CrPdFeNi3 in R3m, no. 160 | AM05 (remark: not the ground state; doubtful: it includes the strain energy of another functional's geometry) | energy of mixing from CrPdNi4 and CrPdFe4 in the F-43m structure -26.95 meV/atom